## Al2GeTe (I-42d), (001) slab, top layer half a layer of Al, then GeTe
r2SCAN+rVV10 results
Δz of surface Al (positive away from the slab center): -1.50 Å

## CaPtAl (Pnma), (101) slab, top layer Ca, then Pt
r²SCAN results
workfunction: 2.8 eV

## α-quartz SiO2 (P3221), As on Si's site next to Hf on Si's site
HSE results
remark: As_Si–Hf_Si(-1) has rearranged away from the named sites; the host may rearrange around As_Si–Hf_Si(-1); shallow levels aren't counted
lowest stable charge state q_min: -1 e

## Nd2Ti2O5S2 (I4/mmm), O vacancy, site 8g at 0 0.5 0.1
r2SCAN with HSE06 band edges results
remark: further charges may be stable; 4f levels left out
trap level E_t − E_v (2+/0): 1.67 eV
trap depth E_c − E_t (2+/0): 0.36 eV

## BeCdGe2P4 (I-4), point defect H_i
r2SCAN with HSE06 band edges results
trap level E_t − E_v (+/-): 1.13 eV
trap depth E_c − E_t (+/-): 0.59 eV

## cavoite (CaV3O7), (110) slab, top layer O, then V
r2SCAN+U results
surface energy: 0.9 J/m2

## Ti4TaC5 (I4/m), (100) slab, top layer TiC, then TiC and TaC
r²SCAN results
Δz of surface C (positive away from the slab center): -0.01 Å
Δz of surface Ti (positive away from the slab center): -0.09 Å

## ordered CuIn0.5Al0.5Se1.5S0.5 (P1), (100) slab, top layer Se, then In, Se and Al, from the bulk band edges
r²SCAN results
electron affinity: 4.5 eV

## ZrGe0.75Si0.25O4 (I41/a), random alloy
r²SCAN results
mean separation between nearest-neighbor germanium and oxygen atoms: 1.77 Å
mean separation between nearest-neighbor silicon and oxygen atoms: 1.66 Å

## α-BaSn(PO4)2, point defect Cl_O, lattice site 4i, frac. coords [0.31, 0, 0.88]
r2SCAN with HSE06 band edges results
spectral width of the emission at T = 300 K (h⁺ capture, initial q = -1): 0.84 eV

## PbTi2O6 (C2/m), point defect O_i
HSE results
trap level E_t − E_v (+/0): 2.05 eV
trap depth E_c − E_t (+/0): 0.17 eV

## BaCa5Te6 (C2/m), point defect La_Ba
HSE results
remark: further charges may be stable
trap level E_t − E_v (+/0): 2.22 eV
trap depth E_c − E_t (+/0): 0.04 eV